Simulation summary

Crystal, Symmetry, System, Theory, Remark, Result
first intermediate in the aqueous cleavage of the Ga-O bond of Ga(OH)2(H2O)-OSi(OH)3 (a cluster model of a silicate of Ga) by HF with H3O⁺, -, "3 further explicit waters, etchant at 1 mol/L, its parts already together, a path on which the metal first binds the new group; at this point: with the bond whole and a new group other than water on the metal", ωB97M-V/SMD//B3LYP-D4, -, Ga-O Wiberg bond order (bond to the leaving group) 0.55; Ga-F Wiberg bond order (new bond) 0.52
one boron atom introduced into the amorphous Ti35Al15N50 structure, -, mean across supercells, r²SCAN on a learned potential's geometries, "a learned potential made the glass; too high, as those sites weren't relaxed in DFT", median energy of its other sites above the most stable 2.82 eV
aqueous-phase silicon–germanium bond oxidation of SiH(OH)2-GeH3 (a model cluster for SiGe) with H2O2 as the oxidant and F⁻ present, -, "microsolvated by 3 additional waters, 1 M etchant with its components preassociated, oxidation via a stepwise route", ωB97M-V/SMD//B3LYP-D4, this method missed its lab check; the change with temperature is unreliable; ωB97M-V's barriers for Ge and SiGe are far above those from measured etch rates, "Gibbs energy barrier at 80 °C (largest rise from the reactants or any minimum reached first) 52.6 kJ/mol; log10 of the Eyring rate per bond in s⁻¹ (80 °C, 1 mol/L of preassociated etchant) 5.1"
"S added to a Ga dangling bond backed by two As and one O, near the interface between Al2O3 and the cation-terminated (001) face of In0.5Ga0.5As", -, "interface 1 (cation-terminated upper (001) face of In0.5Ga0.5As under Al2O3), 0.4 Å into In0.5Ga0.5As", HISS, "one site in one model; the site was built around H, so may be tight; a lower structure may be missing; the passivant also bonds to other atoms; not checked against measurements", "passivation reaction energy (negative if exothermic) exchanging atoms with orthorhombic S8 (Fermi level at mid-gap of In0.5Ga0.5As) -0.66 eV; passivation reaction energy (negative if exothermic) from H2S, releasing H2 (Fermi level at mid-gap of In0.5Ga0.5As) -0.16 eV"
diamond-cubic germanium, -, "Cr substitutional, at the measured lattice, charge -1, spin 3/2, about C3v symmetry, nucleus: Cr with 4 Ge at 2.45 to 2.46 Å, part of the defect and with the most spin", PBEsol on HSE06 geometries, "transition-metal guests' couplings missed their lab check; may be spin-contaminated; sensitive to the k-mesh; the orbital term is left out, and may be large", isotropic ⁵³Cr hyperfine coupling a 9.21 MHz; axial ⁵³Cr hyperfine coupling b (A∥ = a + 2b) -2.34 MHz
cuprite (dicopper oxide), -, "Cl atom occupying an O lattice site neighboring an interstitial H atom, charge 0, C1 symmetry, atom: the defect's H, with 3 Cu as neighbours", DFT (r2SCAN), the structure may be metastable in r2SCAN; may depend on the cell's size and k-points, "single-atom (Einstein) wavenumber (stiffest axis, with all other atoms held) 1549 cm-1; single-atom (Einstein) wavenumber (middle axis, with all other atoms held) 1370 cm-1; single-atom (Einstein) wavenumber (softest axis, with all other atoms held) 927 cm-1"
pentatitanium trisilicide, P63/mcm, "one Cl atom captured by the Si monovacancy, Cl with 9 Ti and 2 Si neighbors, including Si vacancy formation, chemical potentials from gaseous Cl2 for Cl and the pure element for Si", RPBE on rescaled r²SCAN geometries, not checked against measurements, solution energy (without zero-point energy) 1.90 eV; solution energy (with zero-point energy from r2SCAN) 1.92 eV
(111)-oriented rock-salt MgO/ZnO superlattice, -, "1/1 cation-plane stacking, zero stress, R-3m symmetry", r²SCAN+rVV10, not checked against measurements, effective coordination number of Zn 6; largest displacement of Zn from its ideal site 0.00 Å; largest displacement of O from its ideal site 0.04 Å
atomic Ru adlayer on Al/Ru-terminated RuAl(110), -, slab cell with a surface area of 1.01 nm², rev-vdW-DF2, lies above a mixture of thinner and denser layers in rev-vdW-DF2, work function (3.9 per nm²) 4.76 eV; mean Bader charge per adsorbate (3.9 per nm²) -0.30 e; work function (9.9 per nm²) 4.93 eV; mean Bader charge per adsorbate (9.9 per nm²) -0.29 e; work function (11.8 per nm²) 5.11 eV; mean Bader charge per adsorbate (11.8 per nm²) -0.31 e
fluorinated m-ZrO2(-111) with 18.0 F/nm², -, "reaction Zr(acnac)* + F* + Hacnac(g) → Zr(acnac)2* + HF(g) (acnac = 4-iminopent-2-en-2-olate) at a top Zr atom (originally bonded to 6 F; already out on the surface, 6.4 Å from its lattice site), with surface reconstruction, 1.33 nm² surface cell", ωB97M-V//r²SCAN+rVV10, "not checked against measurements; includes a rearrangement of the surface; the surface has many rebuilt forms, and lower ones may exist; the surface is metastable, as it has a lower form", reaction energy of the ligand's uptake -0.70 eV
"bare tetragonal SrTiO3(001), SrO-ended", -, "ordered monolayer of the amine C8H19N (R-NH2 → RNH2*, R = octyl), 1-molecule cell, 3.3 molecules/nm²", BEEF-vdW on rev-vdW-DF2 geometries, not checked against measurements, "reaction energy per molecule (from the uncoated surface and the gas, negative if favourable) -0.99 eV"
initially clean Mo(110) with 4.8 Br atoms added per nm², -, "recoil ejection of MoBr from the surface, kick along the outward normal to the group MoBr as a whole with ligands that it shared with its neighbours, which has 10 Mo-Mo and 2 Br-Mo bonds to the surface and whose Mo lies 2.13 Å below the highest atom, 0.84 nm² cell at 0 K", RPBE on r²SCAN geometries, the same calculation in r2SCAN missed its lab check on differences between elements' cohesive energies, frozen-atom removal energy (to take neutral MoBr far away with every atom frozen) 7.61 eV
a-In-Zn-O (cation ratio In:Zn = 1:2), -, "In atom (bonded to 6 O; 3.93 Å from the defect) at an O vacancy (charge +2; the missing O was bonded to 4 Zn; nearest metals Zn at 2.0 Å, Zn at 2.4 Å, Zn at 2.8 Å, Zn at 2.8 Å and Zn at 3.1 Å)", DFT (r2SCAN), "not checked against measurements; a learned potential made the glass; includes a lasting rearrangement of the glass; without the cell's charged background, about 0.2 eV higher per unit of positive charge; with the core hole its sign may differ", initial-state In 1s binding-energy shift (relative to its element's mean in the defect-free film) -0.13 eV; initial-state In 1s binding-energy shift (relative to the same atom without the defect) 0.05 eV
Sb_4/4H-SiC(0001) with each topmost Si atom capped by one H, -, energetically preferred 3D or upright adsorption geometry, r²SCAN+rVV10, -, shortest Sb-Sb distance within the cluster 2.82 Å; shortest distance to a surface H atom 3.33 Å; net Bader charge on the cluster 0.04 e; net Hirshfeld spin moment on the cluster 0.0 μB; adhesion energy against the free cluster frozen in this shape (positive if bound) 0.41 eV
zinc blende GaN co-doped with 8.33% Li and 16.7% Si on the cation sites, -, "stress-free, Ga36Si8Li4N48 SQS supercell, one configuration", r²SCAN+rVV10, -, effective coordination number of N 3.7; mean bond length of N 1.895 Å
gaseous Mo(MeCp)(CO)(NO), -, name: carbonyl(methylcyclopentadienyl)(nitrosyl)molybdenum, binary-encounter-Bethe (BEB) theory on G0W0 levels//ωB97X-D3(BJ), not checked against measurements, total electron-impact ionization cross section at 8 eV 0.218 Å²; total electron-impact ionization cross section at 10 eV 1.40 Å²; total electron-impact ionization cross section at 12 eV 2.96 Å²; total electron-impact ionization cross section at 15 eV 5.50 Å²; total electron-impact ionization cross section at 20 eV 11.1 Å²; total electron-impact ionization cross section at 30 eV 19.3 Å²
hydroxylated hexagonal La2O3(0001) surface with 10.0 OH/nm², -, "band of the O-H stretch of OH bonded to three La (the higher in wavenumber of 2 such; one mode per cell) at the reacting site before the step O-H* + O-HfCl3* → (O)2HfCl2* + HCl (earlier: HfCl4 binds at O-H and loses Cl as HCl), 1.2 nm² per periodic cell", DFT-PBEsol, such values missed their lab check in r2SCAN+rVV10; one of several forms of this termination, harmonic wavenumber 3711 cm-1
atomic O adsorbed on Ir(211) precovered with 5.5 O per nm², -, 1.09 nm² cell, RPBE//rev-vdW-DF2, the same calculation in rev-vdW-DF2 missed its lab check on clean surfaces, formation energy (against H2O(g) and H2(g)) 1.07 eV; change in adsorption energy from the clean surface (positive if weaker) 1.00 eV
"individual C atom on a defect-free, free-standing trigonal prismatic (1H) WSe2 monolayer", -, landing-site geometry, r²SCAN+rVV10, -, theoretical gap between the filled and empty levels at Γ (in a periodic sheet of 81 atoms) 0.81 eV
inward H diffusion at Ti(0001), -, "H areal density 1.9 nm⁻², from the energetically preferred site in the top 2.15 Å to that 2.15–4.3 Å below the surface", RPBE on rescaled rev-vdW-DF2 geometries, "the same calculation in rev-vdW-DF2 missed its lab check; magnetic, but relaxed without spin", overall barrier (without zero-point energy) 0.48 eV
"La- and F-doped o-Hf0.5Zr0.5O2 (Pca2₁), La on 3.12% of cation sites and F on 1.56% of anion sites", -, "zero stress, single Zr16Hf15LaO63F SQS cell, homogeneous polarization switching with polar and spacer layers interchanged", r²SCAN+rVV10, not checked against measurements, "energy of the reversed state relative to the start, with the dopants left in place 14.4 meV per formula unit; spontaneous polarization (half the charge switched along c) 51.7 μC/cm²"
"the aqueous conversion of [Ba(C2O4)(OH)(H2O)6]⁻ (distorted dodecahedral, singlet, ligand bound by 1 carboxyl O) to [Ba(C2O4)(OH)(H2O)4]⁻ (capped trigonal prismatic, singlet, ligand bound by 2 carboxyl O)", -, "balanced by liquid water; ligand, in any protonation state: oxalate", ωB97M-V/SMD//B3LYP-D4 with no outer waters, not checked against measurements, standard Gibbs energy change at 25 °C -12.0 kJ/mol
dinickel silicide, Pnma, "Mn solute, chemical potentials bounded by the elemental phases or spontaneous vacancy formation, competing compounds not considered", optB86b-vdW on r²SCAN geometries, the same calculation in r2SCAN missed its lab check, "equilibrium activation energy of diffusion by Ni vacancies, from its most stable site (Ni-rich) 3.23 eV; equilibrium activation energy of diffusion by Ni vacancies, from its most stable site (Si-rich) 1.57 eV"
a-Ga-Zn-O (cation ratio Ga:Zn = 5:1), -, "O atom (neighbours Ga at 1.85 Å (which has 5 O), Ga at 1.87 Å (4 O), Ga at 2.06 Å (5 O)), pristine, quenched model 4, 1 eV broadening, energies calibrated against the measured ZnO peak", r²SCAN with half a core hole, not checked against measurements; a learned potential made the glass, peak cross-section of the O K-edge absorption (1st of 4 peaks) 1.08 Mb; peak cross-section of the O K-edge absorption (2nd of 4 peaks) 1.00 Mb; peak cross-section of the O K-edge absorption (3rd of 4 peaks) 0.87 Mb; peak cross-section of the O K-edge absorption (4th of 4 peaks) 0.64 Mb